Simulation summary

crystal & space group & case & method & result \\
\hline
FeRh2Ge & I4/mmm & (100) surface, 5.9 Å film & DFT-HSE06 & density of states within about 0.2 eV of the Fermi level 0.354 states/eV per atom; spin polarisation near the Fermi level -17.76 %; largest spin moment on one atom 3.607 μB \\
TiNbMoAl & P4mm & Si$_{Al}$ center, substitution level 1/8 & DFT-PBEsol & substitution energy -0.53 eV \\
Au2Cu & I4/mmm & Ag substituting for Au, 1 in 18 & r2SCAN+SOC & density of states within about 0.4 eV of the Fermi level 0.276 states/eV per atom \\
MgCd$_2$Zn$_3$Se$_6$ & Cm & neutral O$_{i}$ center, 36-atom supercell & RS-DDH & theoretical widest gap near the Fermi level 2.365 eV; theoretical gap between filled and empty levels 2.365 eV \\